| Compound | Space group | Functional | Second-order elastic constant C11 [GPa] | Second-order elastic constant C12 [GPa] | Second-order elastic constant C13 [GPa] | Second-order elastic constant C22 [GPa] | Second-order elastic constant C23 [GPa] | Second-order elastic constant C33 [GPa] |
|---|---|---|---|---|---|---|---|---|
| orthorhombic Eu2PdH4 | Pnma, no. 62 | DFT-r2SCAN | 103 | 30.9 | 34.0 | 99.2 | 31.5 | 98.2 |